Simulation summary

Within PBEsol, Cs2SnI6 (Fm-3m) (remark: doubtful) is found to have a C44 of 7.89 GPa.
The (11-20) surface of HfVN2 (P-6m2) (7.1 Å film) was studied in r2SCAN, where its density of states N(E) averaged over approximately E_F ± 0.2 eV equals 0.567 states/eV per atom.